{"compound": "AlB3N2P2", "space_group": "Cm", "method": "rev-vdW-DF2", "mean electron effective mass [m_e]": 0.76}
{"compound": "Mg2Pb3S3Se2", "space_group": "R-3m", "method": "AM05", "mean electron effective mass [m_e]": 0.28}
{"compound": "zirconium disulfide (ZrS2)", "space_group": "R-3m", "system": "freestanding sheet, number of layers: 2", "method": "r²SCAN+D3(BJ)", "mean electron effective mass [m_e]": 0.51}
{"compound": "Cu2ZnBr4", "space_group": "P-42m", "method": "r2SCAN", "mean electron effective mass [m_e]": 0.27}
{"compound": "As2OSe2", "space_group": "C2/m", "method": "LDA", "mean electron effective mass [m_e]": 0.42}
{"compound": "ordered Cd0.2Zn0.8S0.4Se0.6", "space_group": "R3m", "method": "LDA", "mean electron effective mass [m_e]": 0.09}
{"compound": "Al6AsSb5", "space_group": "C2", "method": "PBEsol+D3", "remark": "doubtful", "mean electron effective mass [m_e]": 0.23}
{"compound": "ordered Al0.5In1.5Ge2O7", "space_group": "R-3m", "method": "r2SCAN", "mean electron effective mass [m_e]": 0.24}
{"compound": "ScLuS3", "space_group": "Pnma", "method": "PBEsol", "mean electron effective mass [m_e]": 0.91}
{"compound": "sodium silver carbide (NaAgC2)", "space_group": "P4/mmm", "method": "PBEsol", "mean electron effective mass [m_e]": 0.34}
{"compound": "ZrAuGa intermetallic", "space_group": "F-43m", "method": "PBEsol", "mean electron effective mass [m_e]": 0.37}
{"compound": "Ca3HfSn2N6", "space_group": "C2/m", "method": "PBEsol", "mean electron effective mass [m_e]": 0.23}
{"compound": "francium copper oxide (FrCuO)", "space_group": "Cmcm", "method": "r²SCAN+D4", "mean electron effective mass [m_e]": 0.55}
{"compound": "tin titanium oxide (SnTiO3)", "space_group": "P21/m", "method": "PBEsol", "remark": "doubtful", "mean electron effective mass [m_e]": 3.65}
{"compound": "ordered FeGe4As1.5P2.5", "space_group": "P1", "method": "r2SCAN", "mean electron effective mass [m_e]": 0.36}
{"compound": "SnPbGe4Si10", "space_group": "Amm2", "method": "TASK", "mean electron effective mass [m_e]": 0.23}
{"compound": "Y4ScAlO9", "space_group": "P21/c", "method": "r2SCAN", "mean electron effective mass [m_e]": 0.61}
{"compound": "Ti3Ni3PtBi4 intermetallic", "space_group": "Cm", "method": "PBEsol", "remark": "doubtful: the gap is so narrow that the bands may be inverted", "mean electron effective mass [m_e]": 0.57}
{"compound": "magnesium cadmium mercury selenide (Mg4CdHgSe6)", "space_group": "P1", "method": "mBJ", "mean electron effective mass [m_e]": 0.27}
{"compound": "rubidium niobium chloride (RbNbCl6)", "space_group": "R-3", "method": "sX-LDA", "remark": "doubtful", "mean electron effective mass [m_e]": 1.82}
{"compound": "Mg2BrI3", "space_group": "Pm", "system": "sheet, 1 layer", "method": "r²SCAN+rVV10", "remark": "doubtful", "mean electron effective mass [m_e]": 0.41}
{"compound": "ordered WSe1.5Te0.5", "space_group": "P2/m", "system": "freestanding sheet, 1L nanosheet", "method": "r²SCAN+D3(BJ)", "mean electron effective mass [m_e]": 0.38}
{"compound": "ordered Al0.8In0.2As0.4Sb0.6", "space_group": "Cm", "method": "PBEsol", "mean electron effective mass [m_e]": 0.07}
{"compound": "strontium palladium fluoride (SrPdF6)", "space_group": "R-3m", "method": "WC", "remark": "doubtful", "mean electron effective mass [m_e]": 1.60}
{"compound": "MgSiPAs", "space_group": "I212121", "method": "PBEsol", "mean electron effective mass [m_e]": 0.34}
{"compound": "Bi2Sb4Se3Te6", "space_group": "Cm", "system": "freestanding sheet, number of layers: 2", "method": "PBEsol+D3(BJ)", "mean electron effective mass [m_e]": 0.09}
{"compound": "ordered Cs0.5Rb0.5BrF6", "space_group": "R-3m", "method": "LAK", "remark": "doubtful", "mean electron effective mass [m_e]": 3.62}
{"compound": "ordered Mg0.25Zn0.75Se0.5Te0.25S0.25", "space_group": "Cm", "method": "r²SCAN-L", "mean electron effective mass [m_e]": 0.17}
{"compound": "BeZn4S5", "space_group": "R3m", "method": "PBEsol", "mean electron effective mass [m_e]": 0.20}
{"compound": "CuOSY", "space_group": "P4/nmm", "method": "PBEsol", "mean electron effective mass [m_e]": 0.32}
{"compound": "NaCN4H3O", "space_group": "Pmma", "system": "freestanding sheet, 1L nanosheet", "method": "r2SCAN", "mean electron effective mass [m_e]": 1.11}
{"compound": "ordered Mg0.75Zn0.125Hg0.125Se0.75Te0.25", "space_group": "Cm", "method": "r2SCAN", "mean electron effective mass [m_e]": 0.20}